Computed values

- Sr₂Th₃Hf₅N₁₀ (space group C2/m): PBEsol density 11.47 g/cm³, energy above competing phases 30 meV/atom, states at Fermi level 0.25 per eV per atom
- Sr₅In₄ (space group C2/m): r2SCAN shear modulus 14 GPa, Young's modulus 37 GPa
- Ti₂TaHg₂N₂ (space group P3̄m1): r2SCAN formation energy -1.05 eV/atom
- O3-type KCrO₂: r2SCAN+U formation energy -2.13 eV/atom
- SrAl₂Ge₂ (space group P3̄m1), elements: metals: r2SCAN energy of the cheapest swap of two unlike atoms 2.22 eV
- RbKLi2Mn4As4 (space group P4/nmm): r2SCAN formation energy -0.69 eV/atom
- CsTlF₃ (space group Fm3̄m): HSE06 calculated band gap 3.19 eV
- LaSc(BO₃)₂ (space group P2₁): r2SCAN (remark: without LO-TO splitting) highest zone-center phonon frequency 1374 cm-1